Simulation summary

La<sub>Zn</sub> in ZnO (1E20 defects/cc, defect charge +1, free-carrier scattering off) was studied in PBEsol (partly with r²SCAN force constants) + T-matrix and Boltzmann transport (remark: the same calculation in r2SCAN missed its lab check on dopants that give free carriers; the defect's scattering is probably a little low), where its mean phonon-defect scattering rate from the force-constant change alone (1.5 THz) equals 27 ns⁻¹, its mean phonon-defect scattering rate from the force-constant change alone (2 THz) equals 100 ns⁻¹, its mean phonon-defect scattering rate from the force-constant change alone (3 THz) equals 52 ns⁻¹ and its mean phonon-defect scattering rate from the force-constant change alone (4 THz) equals 27 ns⁻¹.
Within PBEsol (partly with r²SCAN force constants) + T-matrix and Boltzmann transport, Be<sub>Hf</sub> in m-HfO<sub>2</sub> (defect charge -2, off-center Be resembling an interstitial next to a vacancy, scattering by free carriers excluded, 1e20 defects per cm³) (remark: the same calculation in r2SCAN missed its lab check on dopants that give free carriers; the defect's scattering is probably a little low; the host's anharmonic force constants fit less well than usual) is found to have a mean phonon-defect scattering rate from the force-constant change alone (1.5 THz) of 28 ns⁻¹, a mean phonon-defect scattering rate from the force-constant change alone (2 THz) of 160 ns⁻¹, a mean phonon-defect scattering rate from the force-constant change alone (3 THz) of 86 ns⁻¹, a mean phonon-defect scattering rate from the force-constant change alone (4 THz) of 79 ns⁻¹, a mean phonon-defect scattering rate from the force-constant change alone (6 THz) of 90 ns⁻¹ and a mean phonon-defect scattering rate from the force-constant change alone (8 THz) of 94 ns⁻¹.
Cl on P's site in zinc-blende BP (F-43m) (charge +2, no free-carrier scattering, 1e20 defects/cm³) was studied in r²SCAN + T-matrix and Boltzmann transport (remark: this method missed its lab check on dopants that give free carriers), where its mean phonon-defect scattering rate from the force-constant change alone (1.5 THz) equals 0.36 ns⁻¹, its mean phonon-defect scattering rate from the force-constant change alone (2 THz) equals 1.3 ns⁻¹, its mean phonon-defect scattering rate from the force-constant change alone (3 THz) equals 12 ns⁻¹, its mean phonon-defect scattering rate from the force-constant change alone (4 THz) equals 330 ns⁻¹, its mean phonon-defect scattering rate from the force-constant change alone (6 THz) equals 47 ns⁻¹ and its mean phonon-defect scattering rate from the force-constant change alone (8 THz) equals 86 ns⁻¹.
Within HSE06 (partly with r²SCAN force constants) + T-matrix and Boltzmann transport, Na<sub>Ga</sub> in GaP (1E20 defects/cc, defect charge -2, free-carrier scattering off) (remark: the same calculation in r2SCAN missed its lab check on dopants that give free carriers; the defect's scattering is probably a little low) is found to have a mean phonon-defect scattering rate from the force-constant change alone (0.5 THz) of 0.049 ns⁻¹, a mean phonon-defect scattering rate from the force-constant change alone (1 THz) of 1.1 ns⁻¹, a mean phonon-defect scattering rate from the force-constant change alone (1.5 THz) of 38 ns⁻¹, a mean phonon-defect scattering rate from the force-constant change alone (2 THz) of 73 ns⁻¹ and a mean phonon-defect scattering rate from the force-constant change alone (3 THz) of 86 ns⁻¹.
Within r²SCAN + T-matrix and Boltzmann transport, Ni on In's site in bixbyite In2O3 (Ia-3) (S6-symmetric In site, charge +1, no free-carrier scattering, 1e20 defects/cm³) (remark: this method missed its lab check on dopants that give free carriers; the defect's scattering is probably a little low; the change in the bonds probably reaches beyond the atoms calculated) is found to have a mean phonon-defect scattering rate from the force-constant change alone (0.5 THz) of 0.021 ns⁻¹, a mean phonon-defect scattering rate from the force-constant change alone (1 THz) of 0.27 ns⁻¹, a mean phonon-defect scattering rate from the force-constant change alone (1.5 THz) of 1.2 ns⁻¹, a mean phonon-defect scattering rate from the force-constant change alone (2 THz) of 3.6 ns⁻¹, a mean phonon-defect scattering rate from the force-constant change alone (3 THz) of 27 ns⁻¹ and a mean phonon-defect scattering rate from the force-constant change alone (4 THz) of 46 ns⁻¹.
H<sub>i</sub> in AlN (1E20 defects/cc, defect charge -1, free-carrier scattering off) was studied in r²SCAN + T-matrix and Boltzmann transport (remark: this method missed its lab check on dopants that give free carriers; the defect's scattering is probably a little low), where its mean phonon-defect scattering rate from the force-constant change alone (2 THz) equals 0.15 ns⁻¹, its mean phonon-defect scattering rate from the force-constant change alone (3 THz) equals 0.73 ns⁻¹, its mean phonon-defect scattering rate from the force-constant change alone (4 THz) equals 2.1 ns⁻¹, its mean phonon-defect scattering rate from the force-constant change alone (6 THz) equals 8.9 ns⁻¹, its mean phonon-defect scattering rate from the force-constant change alone (8 THz) equals 42 ns⁻¹ and its mean phonon-defect scattering rate from the force-constant change alone (12 THz) equals 35 ns⁻¹.
Sb<sub>Ga</sub> in monoclinic Ga<sub>2</sub>O<sub>3</sub> (oct. Ga site, uncharged, defect conc. 1E20/cm³) was studied in PBEsol (partly with r²SCAN force constants) + T-matrix and Boltzmann transport (remark: the same calculation in r2SCAN missed its lab check; the longest shear waves are probably too slow), where its mean phonon-defect scattering rate from the force-constant change alone (1 THz) equals 0.94 ns⁻¹.
Al<sub>In</sub> in ZnInGaO<sub>4</sub> (R3m, #160) (ordered structure, neutral charge state, defect concentration 1×10²⁰ cm⁻³) was studied in PBEsol (partly with r²SCAN force constants) + T-matrix and Boltzmann transport (remark: the same calculation in r2SCAN missed its lab check; the real, disordered material conducts heat much less well), where its mean phonon-defect scattering rate from the force-constant change alone (0.5 THz) equals 0.0043 ns⁻¹, its mean phonon-defect scattering rate from the force-constant change alone (1 THz) equals 0.064 ns⁻¹, its mean phonon-defect scattering rate from the force-constant change alone (1.5 THz) equals 0.32 ns⁻¹, its mean phonon-defect scattering rate from the force-constant change alone (2 THz) equals 0.95 ns⁻¹, its mean phonon-defect scattering rate from the force-constant change alone (3 THz) equals 11 ns⁻¹ and its mean phonon-defect scattering rate from the force-constant change alone (4 THz) equals 15 ns⁻¹.